[LDA] Si-substituted Pca2₁ ZrO2, 6.25% of cation sites, clamped to the polar phase's (001) plane at +2% biaxial strain, in its own lowest orientation, one quasi-random Zr30Si2O64 cell (remark: not checked against measurements; the best-oriented polar phase is strongly distorted): total energy minus that of the monoclinic film = 57.3 meV per formula unit
[PBEsol] antipolar orthorhombic (Pbca) ZrO2 with Al on 6.25% of the cation sites and compensating vacancies on 1.56% of the O sites, clamped to the polar phase's (001) plane at +3% biaxial strain, in its own lowest orientation, one quasi-random Zr30Al2O63 cell (remark: not checked against measurements): total energy minus that of the monoclinic film = 105.7 meV per formula unit
[HSE06 on r2SCAN+rVV10 geometries] Hf0.5Zr0.5O2 in the tetragonal P42/nmc structure with Al replacing 6.25% of the cations, charge-balanced by vacancies on 1.56% of the O sites, clamped to the polar phase's (111) plane at +3% biaxial strain, in its own lowest orientation, one quasi-random Hf15Zr15Al2O63 cell (remark: the same calculation in r2SCAN+rVV10 missed its lab check; the tetragonal cell is distorted, and is tetragonal only on average): total energy minus that of the monoclinic film = 17.2 meV per formula unit
[LDA] Si-substituted Pca2₁ Hf0.5Zr0.5O2, 6.25% of cation sites, clamped to the polar phase's (001) plane at 0% biaxial strain, in its own lowest orientation, one quasi-random Hf15Zr15Si2O64 cell (remark: not checked against measurements; the monoclinic phase is strongly distorted): total energy minus that of the monoclinic film = 17.6 meV per formula unit
[r2SCAN] Si-substituted Pca2₁ HfO2, 6.25% of cation sites, clamped to the polar phase's (001) plane at +2% biaxial strain, in its own lowest orientation, one quasi-random Hf30Si2O64 cell (remark: not checked against measurements): total energy minus that of the monoclinic film = 63.4 meV per formula unit
[r2SCAN+rVV10] Al:HfO2 in the antipolar Pbca phase, 6.25 cation% Al, with compensating V_O on 1.56% of O sites, clamped to the polar phase's (111) plane at +3% biaxial strain, in its own lowest orientation, one quasi-random Hf30Al2O63 cell (remark: not checked against measurements): total energy minus that of the monoclinic film = 46.8 meV per formula unit
[r2SCAN+rVV10] orthorhombic antipolar ZrO2 (space group No. 61, Pbca) containing germanium on 6.25% of its cation sites, clamped to the polar phase's (111) plane at +3% biaxial strain, in its own lowest orientation, one quasi-random Zr30Ge2O64 cell (remark: not checked against measurements): total energy minus that of the monoclinic film = 82.7 meV per formula unit
[PBEsol] ZrO2 in the tetragonal P42/nmc structure with Y replacing 6.25% of the cations, charge-balanced by vacancies on 1.56% of the O sites, clamped to the polar phase's (111) plane at +3% biaxial strain, in its own lowest orientation, one quasi-random Zr30Y2O63 cell (remark: the same calculation in r2SCAN+rVV10 missed its lab check; the tetragonal cell is distorted, and is tetragonal only on average): total energy minus that of the monoclinic film = 20.9 meV per formula unit
[PBEsol] Hf0.5Zr0.5O2 in the tetragonal P42/nmc structure with Ga replacing 6.25% of the cations, charge-balanced by vacancies on 1.56% of the O sites, clamped to the polar phase's (111) plane at -2% biaxial strain, in its own lowest orientation, one quasi-random Hf15Zr15Ga2O63 cell (remark: the same calculation in r2SCAN+rVV10 missed its lab check; the monoclinic phase is strongly distorted; the tetragonal cell is distorted, and is tetragonal only on average): total energy minus that of the monoclinic film = -15.5 meV per formula unit
[PBEsol] orthorhombic antipolar HfO2 (space group No. 61, Pbca) containing titanium on 6.25% of its cation sites, clamped to the polar phase's (001) plane at +3% biaxial strain, in its own lowest orientation, one quasi-random Hf30Ti2O64 cell (remark: not checked against measurements): total energy minus that of the monoclinic film = 106.8 meV per formula unit
[r2SCAN+rVV10] orthorhombic antipolar Hf0.5Zr0.5O2 (space group No. 61, Pbca) containing germanium on 6.25% of its cation sites, clamped to the polar phase's (001) plane at +3% biaxial strain, in its own lowest orientation, one quasi-random Hf15Zr15Ge2O64 cell (remark: not checked against measurements): total energy minus that of the monoclinic film = 120.4 meV per formula unit